Computed values

We ran DFT-r2SCAN on C$_{4}$PtZr$_{6}$ [Cmcm] and found that its nearest neighbours (Zr–C) is 2.26 Å and its nearest neighbours (Zr–Pt) is 2.64 Å.
We ran DFT-r2SCAN on Au$_{3}$La$_{2}$PtZn$_{4}$ [P$\bar{4}$m2] and found that its nearest neighbours (Au–Zn) is 2.51 Å, its nearest neighbours (Pt–Zn) is 2.56 Å and its nearest neighbours (La–Pt) is 3.29 Å.
We ran DFT-r2SCAN on BiCaCsF$_{6}$ [Imma] and found that its nearest neighbours (Ca–F) is 2.18 Å, its nearest neighbours (Bi–F) is 2.25 Å and its nearest neighbours (Cs–F) is 2.86 Å.
When At$_{2}$CdO$_{2}$Pb$_{2}$ [C2/m] is calculated with r²SCAN+rVV10, the nearest neighbours (Cd–O) is 2.18 Å, the nearest neighbours (Pb–O) is 2.29 Å and the nearest neighbours (Cd–At) is 3.15 Å.
When BaCu$_{4}$S$_{4}$ [I4/m] is calculated with DFT-r2SCAN, the nearest neighbours (Cu–S) is 2.27 Å and the nearest neighbours (Ba–S) is 3.27 Å.
We ran r²SCAN+U on Fe2PaVO8 [I-4m2] and found that its nearest neighbours (Fe–O) is 1.83 Å, its nearest neighbours (V–O) is 1.88 Å and its nearest neighbours (Pa–O) is 2.08 Å.
We ran DFT-r2SCAN on Co$_{5}$Ni [Amm2] and found that its nearest neighbours (Co–Co) is 2.45 Å and its nearest neighbours (Co–Ni) is 2.46 Å.
We ran r²SCAN+U on MgO$_{10}$P$_{2}$V$_{2}$ [P2$_{1}$/c] and found that its nearest neighbours (P–O) is 1.52 Å, its nearest neighbours (V–O) is 1.65 Å and its nearest neighbours (Mg–O) is 2.05 Å.